First-principles data

Formula	System	Method	Shortest bond from adsorbate N to surface Mo [Å]	Shortest bond from adsorbate O to surface Mo [Å]	Shortest bond from adsorbate H to surface Mo [Å]	Largest change in d(C–O) from the free to the adsorbed molecule [Å]	Largest change in d(Si–O) from the free to the adsorbed molecule [Å]	Largest change in d(C–H) from the free to the adsorbed molecule [Å]
(3-aminopropyl)triethoxysilane adsorbed on bare Mo(110)	undissociated, 0.65 molecules/nm²	r²SCAN+rVV10	2.30	2.24	2.10	0.044	0.041	0.033